Simulation summary

Within transition-state theory on r²SCAN+rVV10, the reaction Ge (second layer) + Si (top layer) → Ge (top layer) + Si (second layer) (direct exchange between the top two layers; the two bonded atoms swap places directly, with no adatom or vacancy to help) on H-covered Si(001)-2×1, strained by +3.0% in its plane (2.51 nm² cell) (remark: not checked against measurements) is found to have a log10 of the rate coefficient for crossing the barrier, in s⁻¹, at 400 °C of -12.4, a log10 of the rate coefficient for crossing the barrier, in s⁻¹, at 600 °C of -6.3, a log10 of the rate coefficient for crossing the barrier, in s⁻¹, at 800 °C of -2.4 and a log10 of the rate coefficient for crossing the barrier, in s⁻¹, at 1000 °C of 0.2. Within transition-state theory on HSE06-D3(BJ)//r²SCAN+rVV10 with a CCSD(T) cluster correction, the reaction SiHCl* → Si* + HCl(g) (elimination from an adsorbed fragment; the group's Cl leaves with one of its own H atoms) bridging the two atoms of one dimer (Si and Si) on hydrogen-passivated (2×1) reconstruction of the silicon (001) surface, outside the reaction site (2.36 nm² cell) (remark: not checked against measurements) is found to have a log10 of the rate coefficient for crossing the barrier, in s⁻¹, at 400 °C of -6.3, a log10 of the rate coefficient for crossing the barrier, in s⁻¹, at 600 °C of -1.6, a log10 of the rate coefficient for crossing the barrier, in s⁻¹, at 800 °C of 1.3 and a log10 of the rate coefficient for crossing the barrier, in s⁻¹, at 1000 °C of 3.3. Within transition-state theory on rev-vdW-DF2//r²SCAN+rVV10, the reaction N-AlCl2* + N2H4 → N-AlCl(NHNH2)* + HCl (co-reactant's ligand exchange; following N-H* + AlCl3 → N-AlCl2* + HCl; the grafted Al is bonded to one N and two NH2 of the surface) on AlN(10-10) with NH2 on every surface Al and H on every surface N, one per atom (0.93 nm² cell) (remark: r2SCAN+rVV10 missed its lab check on barriers; a higher saddle may lie on the way; the products lie above the transition state) is found to have a log10 k (s⁻¹) for barrier crossing from the adsorbed state, 300 °C of 4.1 and a log10 k (s⁻¹) for barrier crossing from the adsorbed state, 400 °C of 5.2. The reaction O-AlEt2* + H2O → O-AlEt(OH)* + C2H6 (co-reactant's ligand exchange; following O-H* + AlEt3 → O-AlEt2* + C2H6; the grafted Al is bonded to one O and one OH of the surface) on a-InGaZnO4 with 6.9 OH/nm² (1.16 nm² cell) was studied in transition-state theory on r²SCAN+rVV10 (remark: this method missed its lab check on barriers; one patch of a glass that a learned potential made; the reference surface relaxed to a lower form), where its log10 k (s⁻¹) for barrier crossing from the adsorbed state, 300 °C equals 6.9 and its log10 k (s⁻¹) for barrier crossing from the adsorbed state, 400 °C equals 7.7. Within transition-state theory on rev-vdW-DF2//r²SCAN+rVV10, the etch step (*O)3Si(NH2) + HF(g) + NH3(g) → (*O)2SiF(NH2) + *OH + NH3(g) (HF breaking the Si-O back bond, with NH3 as the proton's relay) on α-cristobalite SiO2(101) with 4.9 NH2 per nm² (1.63 nm² cell) (remark: r2SCAN+rVV10 missed its lab check on barriers; the products lie above the transition state; the surface is metastable, as it has a lower form) is found to have a log₁₀ of the surface reaction rate constant k (s⁻¹) from the adsorbed state at 25 °C of -6.0, a log₁₀ of the surface reaction rate constant k (s⁻¹) from the adsorbed state at 250 °C of 1.5 and a log₁₀ of the surface reaction rate constant k (s⁻¹) from the adsorbed state at 600 °C of 5.5. The reaction Cl* + H* → HCl(g) (recombinative desorption) at the two atoms of one dimer (Si-Cl and C-H) on hydrogen-passivated (2×1) reconstruction of the silicon (001) surface, outside the reaction site (2.36 nm² cell) was studied in transition-state theory on HSE06-D3(BJ)//r²SCAN+rVV10 (remark: r2SCAN+rVV10 missed its lab check on barriers; a lower path may exist; the products lie above the transition state), where its log10 of the rate coefficient for crossing the barrier, in s⁻¹, at 400 °C equals -7.2, its log10 of the rate coefficient for crossing the barrier, in s⁻¹, at 600 °C equals -2.3, its log10 of the rate coefficient for crossing the barrier, in s⁻¹, at 800 °C equals 0.8 and its log10 of the rate coefficient for crossing the barrier, in s⁻¹, at 1000 °C equals 3.0. The reaction N-H* + SiMe3(NMe2) → N-SiMe2(NMe2)* + CH4 (first ligand exchange) on β-Si3N4(0001) with 6.0 NH2 and 6.0 NH per nm² (1.50 nm² cell) was studied in transition-state theory on HSE06-D3(BJ)//r²SCAN+rVV10 (remark: r2SCAN+rVV10 missed its lab check on barriers), where its log10 k (s⁻¹) for barrier crossing from the adsorbed state, 100 °C equals -21.0, its log10 k (s⁻¹) for barrier crossing from the adsorbed state, 200 °C equals -14.3, its log10 k (s⁻¹) for barrier crossing from the adsorbed state, 300 °C equals -10.0 and its log10 k (s⁻¹) for barrier crossing from the adsorbed state, 400 °C equals -6.9. The reaction HfCl4 → HfCl3* + Cl* (dissociative adsorption) on clean Co(0001) (0.84 nm² cell) was studied in transition-state theory on r²SCAN+rVV10 (remark: this method missed its lab check on barriers), where its log10 k (s⁻¹) for barrier crossing from the adsorbed state, 100 °C equals 10.4, its log10 k (s⁻¹) for barrier crossing from the adsorbed state, 200 °C equals 10.8, its log10 k (s⁻¹) for barrier crossing from the adsorbed state, 300 °C equals 11.0 and its log10 k (s⁻¹) for barrier crossing from the adsorbed state, 400 °C equals 11.2. The reaction Ga (adatom) + Si (top layer) → Ga (top layer) + Si (adatom) (an adatom's exchange into the top layer) on bare Si(001)-(2×1) surface, biaxial strain +3.0% (2.51 nm² cell) was studied in transition-state theory on RPBE//r²SCAN+rVV10 (remark: not checked against measurements; a bare dimer is flat rather than buckled in some state; on this stretched face a flat dimer may be lower), where its log10 of the rate coefficient for crossing the barrier, in s⁻¹, at 400 °C equals 1.3, its log10 of the rate coefficient for crossing the barrier, in s⁻¹, at 600 °C equals 3.9, its log10 of the rate coefficient for crossing the barrier, in s⁻¹, at 800 °C equals 5.5 and its log10 of the rate coefficient for crossing the barrier, in s⁻¹, at 1000 °C equals 6.6. Within transition-state theory on rev-vdW-DF2//r²SCAN+rVV10, the reaction WCl5 → WCl4* + Cl* (dissociative adsorption) on clean Cu(111) (0.88 nm² cell) (remark: r2SCAN+rVV10 missed its lab check on barriers) is found to have a log10 k (s⁻¹) for barrier crossing from the adsorbed state, 100 °C of 9.5, a log10 k (s⁻¹) for barrier crossing from the adsorbed state, 200 °C of 10.1, a log10 k (s⁻¹) for barrier crossing from the adsorbed state, 300 °C of 10.6 and a log10 k (s⁻¹) for barrier crossing from the adsorbed state, 400 °C of 10.9. The reaction NH2* + H* → NH3(g) (recombinative desorption) at two neighbouring top atoms (Ga-NH2 and Ga-H) on otherwise H-covered GaN(0001), strained by −3.0% in its plane (H on three top atoms in four, 0.99 nm² cell) was studied in transition-state theory on ωB97M-V//r²SCAN+rVV10 (remark: r2SCAN+rVV10 missed its lab check on barriers; the products lie above the transition state; the surface rearranged as it relaxed), where its log10 of the rate coefficient for crossing the barrier, in s⁻¹, at 700 °C equals 3.6, its log10 of the rate coefficient for crossing the barrier, in s⁻¹, at 900 °C equals 5.3 and its log10 of the rate coefficient for crossing the barrier, in s⁻¹, at 1100 °C equals 6.6. Within transition-state theory on r²SCAN+rVV10, the reaction H* + H* → H2(g) (recombinative desorption) at neighbouring atoms of two dimers in one row (Si-H and Si-H) on H-covered Si(001)-(2×1) having one P atom as the nearest non-bonded neighbour of the reaction site among equivalent top-layer sites (no H on P, 2.36 nm² cell) (remark: this method missed its lab check on barriers) is found to have a log10 of the rate coefficient for crossing the barrier, in s⁻¹, at 400 °C of -3.2, a log10 of the rate coefficient for crossing the barrier, in s⁻¹, at 600 °C of 0.8, a log10 of the rate coefficient for crossing the barrier, in s⁻¹, at 800 °C of 3.3 and a log10 of the rate coefficient for crossing the barrier, in s⁻¹, at 1000 °C of 5.0. The etch step *NbOF2 + *F → NbOF3(g) (the Nb is an adatom, and takes F from the terrace) on Nb(110) with 0.8 F per nm² on its terrace (1.23 nm² cell) was studied in transition-state theory on RPBE//r²SCAN+rVV10 (remark: not checked against measurements; its electronic state is in doubt; the products lie above the transition state; the saddle may be that of another motion), where its log10 of the rate coefficient for barrier crossing in s⁻¹ at 25 °C equals 4.6, its log10 of the rate coefficient for barrier crossing in s⁻¹ at 250 °C equals 8.1 and its log10 of the rate coefficient for barrier crossing in s⁻¹ at 600 °C equals 10.0. Within transition-state theory on rev-vdW-DF2//r²SCAN+rVV10, the etch step *WF2 + *F → WF3(g) (the W is an adatom, and takes F from the terrace) on W(110) with 0.9 F/nm² on the terrace (1.13 nm² cell) (remark: not checked against measurements; a higher saddle may lie on the way; the products lie above the transition state) is found to have a log10 of the rate coefficient for barrier crossing in s⁻¹ at 25 °C of 0.8, a log10 of the rate coefficient for barrier crossing in s⁻¹ at 250 °C of 6.1 and a log10 of the rate coefficient for barrier crossing in s⁻¹ at 600 °C of 8.9. The etch step *MoO2 + *Cl → MoO2Cl(g) (the Mo is an adatom, and takes Cl from the terrace) on Mo(110) with 5.4 Cl/nm² on the terrace (1.12 nm² cell) was studied in transition-state theory on rev-vdW-DF2//r²SCAN+rVV10 (remark: not checked against measurements; a lower path may exist; the products lie above the transition state), where its log10 of the first-order rate constant for the step from the initial state, in s⁻¹, at 25 °C equals 10.3, its log10 of the first-order rate constant for the step from the initial state, in s⁻¹, at 250 °C equals 11.3 and its log10 of the first-order rate constant for the step from the initial state, in s⁻¹, at 600 °C equals 11.9.